Calculated properties

According to r2SCAN+rVV10, the reaction Ru(tmm)(CO)3 → Ru(tmm)(CO)2* + CO (Ru(tmm)(CO)3 = tricarbonyl(trimethylenemethane)ruthenium) at a full inhibitor layer of aniline (bound by aniline → C6H6N* + H*; 1.4 per nm²), less one molecule per cell, on amorphous SiO2 dried to 1.4 free OH per nm², with strained Si atoms exposed (1.45 nm² supercell) (remark: an unconfirmed saddle; one patch of a glass that a learned potential made; the slab has a lower form) has a reacting Ru-O distance at the transition state of 2.58 angstrom and a reacting Ru-C distance at the transition state of 2.60 angstrom.